DFT results

According to MS-B86bl, a neutral aluminum-on-scandium antisite (Al_Sc) in Sc2Ga2Al (P4/mbm, tetragonal) (30-atom cell) has a D(E) averaged from about 0.4 eV below to about 0.4 eV above E_F of 0.464 states/eV per atom.
According to r²SCAN+D3(BJ)-ATM, Hf substituting for Nb (site 1 of 5) in Nb5V3C3N5 (P3m1) (20% Hf) has a D(E) averaged from about 0.4 eV below to about 0.4 eV above E_F of 0.543 states/eV per atom.
According to r²SCAN+SOC, the (001) surface of PdAg2 (Pnma) (18.1 Å film) (remark: doubtful: it includes the strain energy of another functional's geometry) has a surface energy of 1.2 J/m2.
According to r²SCAN+D4, the (11-20) surface of NiAs-type AlP (P63/mmc) (5.4 Å film) has a D(E) averaged from about 0.4 eV below to about 0.4 eV above E_F of 0.304 states/eV per atom.